Computed values

At the HSE06 level, N on O's site in amorphous In-Ga-Zn oxide (In:Ga:Zn = 2:1:1) (at an O site originally bonded to Ga at 1.79 Å, Zn at 1.93 Å, In at 2.08 Å, Fermi level at the conduction band minimum, against ½N2 and ½O2) (remark: a learned potential made the glass; not checked against measurements, and a related check on crystals missed; one site in one model) shows a formation energy (charge +1) of 5.24 eV and a formation energy (charge -1) of 4.62 eV.
According to HISS, a substitutional nitrogen impurity (N_O) in an amorphous oxide of In and Ga in the atomic ratio 3:1 (O site initially coordinated by four In (2.13, 2.21, 2.31, 2.64 Å), Fermi level at the CBM, chemical potentials from ½N2 and ½O2) (remark: a learned potential made the glass; not checked against measurements, and a related check on crystals missed; one site in one model) has a formation energy (charge +1) of 6.10 eV and a formation energy (charge -1) of 4.24 eV.
According to DD-PBE0, self-trapped holes (a peroxide at charge +2) in amorphous In-Ga-Zn oxide (In:Ga:Zn = 1:2:1) (on atoms within a few Å of an O site at the top of the valence band, originally bonded to Ga at 1.78 Å, Zn at 1.96 Å, In at 2.02 Å, Fermi level at the conduction band minimum, against the perfect film) (remark: a learned potential made the glass; not checked against measurements, and a related check on crystals missed; a single hole may be bound too weakly; one site in one model) has a formation energy (charge +1) of 2.53 eV.
At the RPBE//rev-vdW-DF2 level, CH3NHCH2CH on the Ni/Si-terminated (111) surface of NiSi (remark: the same calculation in rev-vdW-DF2 missed its lab check) shows a formation energy (against CH4(g), NH3(g) and H2(g)) of 2.89 eV.
According to rev-vdW-DF2, CH3CH2CH2CH2 adsorbed on Ir(211) (remark: this method missed its lab check) has a formation energy (against CH4(g) and H2(g)) of 1.39 eV.
According to r2SCAN+rVV10//rev-vdW-DF2, SiHCH3 on the Si-terminated IrSi(011) surface (axes b < a < c) (remark: the same calculation in rev-vdW-DF2 missed its lab check) has a formation energy (against CH4(g), SiH4(g) and H2(g)) of -1.42 eV.
At the RPBE//rev-vdW-DF2 level, atomic Al adsorbed on Al-terminated Al3Ta(110) (remark: the same calculation in rev-vdW-DF2 missed its lab check) shows a formation energy (against Al(s)) of 0.25 eV.
According to rev-vdW-DF2, Mo(CH3NCH2)(N(CH3)2)3 adsorbed on Mo(110) precovered with 9.1 C per nm² (in-plane cell area 1.75 nm²) (remark: this method missed its lab check on clean surfaces; the surface itself rearranges; the layer has a lower arrangement that the search missed; may include a further rebuilding of the surface) has a formation energy (against Mo(s), CH4(g), NH3(g) and H2(g)) of 5.15 eV and a change in adsorption energy from the clean surface (positive if weaker) of 0.46 eV.
At the HISS level, H_O in a-InGaZnO4 (cooling rate 3 K/ps) (averaged over sites, Fermi level at E_C, chemical potentials from ½O2 and ½H2) (remark: a learned potential made the glass; not checked against measurements; some of its traps are shallow in r2SCAN, and may ionise in a larger cell) shows a formation energy (charge -1) of 4.64 eV.
According to HISS, interstitial O2 in a-InGaZnO with In:Ga:Zn = 2:3:1 (E_F at the conduction band minimum, O2 gas reservoir, average for sites adjoining voids) (remark: a learned potential made the glass; not checked against measurements, and a related check on crystals missed; without dispersion) has a formation energy (charge 0) of 1.00 eV, a formation energy (charge -1) of -0.09 eV and a formation energy (charge -2) of -1.20 eV.
According to r2SCAN, a single Cl-for-O substitution in an amorphous oxide with cation composition In:Ga:Zn = 1:1:4 (on a fourfold O site with Zn (1.97, 1.97 Å) and In (2.08, 2.48 Å) neighbors in the pristine host, Fermi energy at the conduction band edge, with respect to ½Cl2 and ½O2) (remark: a learned potential made the glass; not checked against measurements; one site in one model; in a larger cell the conduction band may take its electrons; includes a lasting rearrangement of the glass) has a formation energy (charge -1) of 3.39 eV.
According to optB88-vdW//rev-vdW-DF2, RhO(acac)* on Rh(111) (acac: acetylacetonate) (remark: the same calculation in rev-vdW-DF2 missed its lab check) has a formation energy (against Rh(s), CH4(g), H2O(g) and H2(g)) of 5.11 eV.
According to rev-vdW-DF2, atomic Cu adsorbed on Al-terminated θ-CuAl2(001) precovered with 6.8 CH3 per nm² (in-plane cell area 1.46 nm²) (remark: this method missed its lab check on clean surfaces; the surface itself rearranges; the layer rearranges into a higher form than its reference, and a lower one may exist; an adsorbed atom has sunk below the surface) has a formation energy (against Cu(s)) of -0.01 eV and a change in adsorption energy from the clean surface (positive if weaker) of -0.41 eV.
At the rev-vdW-DF2 level, Ta(HBr)(NH)Br adsorbed on the nitrogen-terminated (10-11) face of epsilon-phase TaN (remark: this method missed its lab check) shows a formation energy (against Ta(s), HBr(g), NH3(g) and H2(g)) of -3.78 eV.
At the RPBE//rev-vdW-DF2 level, CH3CHCH3 on the N/Ti-terminated (100) surface of TiN (remark: the same calculation in rev-vdW-DF2 missed its lab check) shows a formation energy (against CH4(g) and H2(g)) of 2.83 eV.
According to optB88-vdW//rev-vdW-DF2, the oxygen adatom on the (0001) face of ruthenium with a pre-existing C5H5 adlayer of 1.3 rings per nm² (in-plane cell area 1.59 nm²) (remark: the same calculation in rev-vdW-DF2 missed its lab check on clean surfaces) has a formation energy (against H2O(g) and H2(g)) of -0.67 eV.
At the r2SCAN level, an interstitial O2 molecule in amorphous In-Ga oxide (In:Ga = 2:1) (at a site beside a void where it rests at charge 0 as a triplet O2 molecule, with O bonded to no metal, and O bonded to no metal, Fermi level at the conduction band minimum, against O2 gas) (remark: a learned potential made the glass; not checked against measurements, and a related check on crystals missed; without dispersion; one site in one model) shows a formation energy (charge 0) of 0.81 eV and a formation energy (charge -1) of 0.93 eV.
At the HSE06 level, an O vacancy near the interface of amorphous HfO2 on amorphous In2O3 (2.6 Å into the amorphous In2O3 from interface 2, at a site bonded to 4 In, Fermi level at the VBM of amorphous In2O3, against O2 molecules) (remark: one site in one model; not converged with the cell's size; a lower structure may be missing; not checked against measurements) shows a formation energy (charge +2) of -3.44 eV.
According to HSE06, a substitutional chlorine impurity (Cl_O) in an amorphous oxide of Ga and Zn in the atomic ratio 1:2 (Fermi level at the conduction band edge, reference states ½Cl2 and ½O2, oxygen site with original nearest neighbors Ga (1.89 Å) and Zn (1.96, 2.01, 2.02 Å)) (remark: a learned potential made the glass; not checked against measurements; one site in one model; the ion has left its site, so it's more like an interstitial near a neutral vacancy; includes a lasting rearrangement of the glass) has a formation energy (charge -1) of 2.59 eV.
At the optB88-vdW//rev-vdW-DF2 level, CH3CH(CH2)CH3 on the Al/Co-terminated (110) surface of CoAl (remark: the same calculation in rev-vdW-DF2 missed its lab check) shows a formation energy (against CH4(g) and H2(g)) of 2.03 eV.
At the HSE06 level, a substitutional fluorine impurity (F_O) in an amorphous oxide of In and Zn in the atomic ratio 1:5 (parent site O, CN = 3: Zn 1.94 Å, In 2.09 Å, In 2.25 Å, Fermi level: CBM, references: ½F2, ½O2) (remark: a learned potential made the glass; not checked against measurements; one site in one model; may include the glass's own relaxation; includes a lasting rearrangement of the glass) shows a formation energy (charge -1) of 0.86 eV.
According to r2SCAN, O interstitial in 1:3:2 (In:Ga:Zn) amorphous In-Ga-Zn oxide (at a site where it rests at charge 0 as a peroxide ion, with O bonded to Ga at 1.87 Å, Zn at 2.03 Å, and O bonded to Zn at 2.13 Å, In at 2.20 Å, Fermi level at the conduction band minimum, against ½O2) (remark: a learned potential made the glass; not checked against measurements, and a related check on crystals missed; a single hole may be bound too weakly; one site in one model) has a formation energy (charge -1) of 0.08 eV.
At the r2SCAN+rVV10//rev-vdW-DF2 level, the adsorbate cyclo[C(CCH3)CHCHCHCH] on a NiAl(110) slab with Al and Ni both in the terminating layer (remark: the same calculation in rev-vdW-DF2 missed its lab check) shows a formation energy (against CH4(g) and H2(g)) of 8.63 eV.
At the rev-vdW-DF2 level, cyclo[CH(SiI)CHCHCHCH](ads) on Si-terminated MoSi2(10-11) (hexagonal phase) (remark: this method missed its lab check) shows a formation energy (against HI(g), SiH4(g), CH4(g) and H2(g)) of 3.08 eV.